First-principles data

ZrPt5Sb (P4/mmm), Ta substituting for Zr, 1 in 4 / mBEEF / DOS within ~0.4 eV of E_F: 0.494 states/eV per atom
Nb11 W1 (Immm, No. 71) / PBEsol / DOS within ~0.4 eV of E_F: 1.301 states/eV per atom / G_H: 32.68 GPa / Hill-averaged Young's modulus: 92.74 GPa / ν (Hill average): 0.419 / longitudinal sound speed in the polycrystalline material: 4.934 km s⁻¹ / transverse sound velocity v_t of the polycrystalline aggregate: 1.842 km s⁻¹
Au3 Cu1 In2 (P4mm, No. 99) / LDA / DOS within ~0.4 eV of E_F: 0.332 states/eV per atom
Ca1 Fe2 Ni3 (P6/mmm, No. 191), neutral Fe monovacancy, 36-atom supercell / BEEF-vdW / DOS within ~0.4 eV of E_F: 0.788 states/eV per atom / degree of spin polarisation around E_F: -61.03 % / M_tot per cell: 39.28 μ_B / maximum local spin moment: 2.760 μ_B
Cl5 Cs2 F1 Ir1 (I4mm, No. 107), neutral Cl monovacancy (site 2 of 2), 36-atom supercell / vdW-DF-cx / DOS within ~0.4 eV of E_F: 0.666 states/eV per atom / degree of spin polarisation around E_F: -27.69 % / M_tot per cell: 2.997 μ_B / maximum local spin moment: 0.537 μ_B
Au1 Co1 Cu1 Sn3 (P-3m1, No. 164), Fe-for-Cu substitution, 1/6 substitution / PBEsol / DOS within ~0.4 eV of E_F: 0.548 states/eV per atom / maximum local spin moment: 1.785 μ_B
Zr6FeSn2 (P-62m), neutral Sn interstitial, 27-atom cell / HSE06 / DOS within ~0.4 eV of E_F: 0.614 states/eV per atom
As1 Cr1 Ti1 (P-62m, No. 189), neutral Cr antisite on the As site (next to 3 Cr and 6 Ti), 27-atom supercell / PBEsol / DOS within ~0.4 eV of E_F: 0.661 states/eV per atom
Ag4 Sc5 Zr1 (P4/mmm, No. 123) / BEEF-vdW / DOS within ~0.4 eV of E_F: 1.165 states/eV per atom
1T-NbTe2 (P-3m1), Bi substituting for Te, 12.5% Bi / r²SCAN / DOS within ~0.4 eV of E_F: 0.616 states/eV per atom
Al7 Cr1 (Fm-3m, No. 225), neutral Al antisite on the Cr site, 32-atom supercell / r²SCAN / DOS within ~0.4 eV of E_F: 0.374 states/eV per atom / degree of spin polarisation around E_F: -2.09 % / M_tot per cell: 10.72 μ_B / maximum local spin moment: 3.324 μ_B
Ta5 W3 (P4/mmm, No. 123), Sc-for-Ta substitution (site 3 of 3), 1/20 substitution / BEEF-vdW / DOS within ~0.4 eV of E_F: 1.009 states/eV per atom
Si5 Sr3 (P31m, No. 157), neutral interstitial He atom, 24-atom supercell / PBEsol / DOS within ~0.4 eV of E_F: 0.304 states/eV per atom
LaHfNbN3 (P21/m) / HSE03 / DOS within ~0.4 eV of E_F: 0.269 states/eV per atom
B1 In1 Ni1 Rh2 (P2/m, No. 10) / r2SCAN+SOC / DOS within ~0.4 eV of E_F: 0.360 states/eV per atom
Ti4MnAu3 (P4/mmm) / AM05 / DOS within ~0.4 eV of E_F: 0.990 states/eV per atom / maximum local spin moment: 0.000 μ_B
Al1 La1 Zn1 (Pnma, No. 62) / PBEsol / DOS within ~0.4 eV of E_F: 0.584 states/eV per atom
Mn1 Sc2 Si2 Ti1 (P-4m2, No. 115) / LDA (remark: doubtful) / DOS within ~0.4 eV of E_F: 0.851 states/eV per atom / degree of spin polarisation around E_F: -4.41 % / maximum local spin moment: 1.878 μ_B
Fr3As (P63/mmc) / optB86b-vdW (remark: doubtful: the average over energy may be far from the value at the Fermi level itself, and can even change the other way) / DOS within ~0.4 eV of E_F: 0.792 states/eV per atom
TaRu3B (Pm-3m) / PBEsol / DOS within ~0.4 eV of E_F: 0.304 states/eV per atom
Ru1 Sn2 (I4/mcm, No. 140), Fe-for-Ru substitution, 1/8 substitution / optPBE-vdW / DOS within ~0.4 eV of E_F: 0.646 states/eV per atom / degree of spin polarisation around E_F: -10.26 % / M_tot per cell: 2.417 μ_B / maximum local spin moment: 2.182 μ_B
Al3 Ca2 Si4 (P2_1, No. 4), neutral Al monovacancy (7-fold site), 36-atom supercell / r²SCAN / DOS within ~0.4 eV of E_F: 0.316 states/eV per atom
beta-Ti3Au (Pm-3n) / WC / DOS within ~0.4 eV of E_F: 1.125 states/eV per atom
Ge2 Mo1 Si2 W1 (P4/mmm, No. 123), neutral Si antisite on the Mo site, 24-atom supercell / mBEEF / DOS within ~0.4 eV of E_F: 0.301 states/eV per atom
Cu10Sn3 (P63/m), Bi substituting for Sn, 1 in 6 / r2SCAN+SOC / DOS within ~0.4 eV of E_F: 0.237 states/eV per atom
NbPd9Al2 (P4/mmm), In substituting for Pd (site 2 of 4), 1 in 36 / HISS / DOS within ~0.4 eV of E_F: 0.144 states/eV per atom
ordered YTe0.5S0.5 (P6_3/mmc, No. 194), neutral S monovacancy, 32-atom supercell / r²SCAN / DOS within ~0.4 eV of E_F: 0.427 states/eV per atom
Se1 Te3 Ti1 Zr1 (P1, No. 1) / optPBE-vdW / DOS within ~0.4 eV of E_F: 0.407 states/eV per atom
Sb6S2Se2Te5 (P-1), neutral Sb-on-Se antisite, 30-atom cell / rVV10 / DOS within ~0.4 eV of E_F: 0.313 states/eV per atom
La8 Sb5 Si1 (I-4, No. 82), neutral La monovacancy (3-fold site), 28-atom supercell / TM / DOS within ~0.4 eV of E_F: 0.803 states/eV per atom
Ir2Al3 (P-3m1), neutral Ir interstitial, 45-atom cell / OFR2 / DOS within ~0.4 eV of E_F: 0.439 states/eV per atom
6R-TaSe2 (R3m, No. 160), Sr-for-Ta substitution (site 1 of 2), 1/8 substitution / HSE12 / DOS within ~0.4 eV of E_F: 0.289 states/eV per atom